Computed values

formula	space group	theory	remark	mixing energy relative to Ti2V3Fe and Ti2Nb3Fe in the R-3m structure [meV atom⁻¹]
FeNb2Ti2V	C2/m, no. 12	RPA@r2SCAN	-	17.80
FeNbTi2V2	C2/m, no. 12	revTPSS	doubtful: it includes the strain energy of another functional's geometry	28.65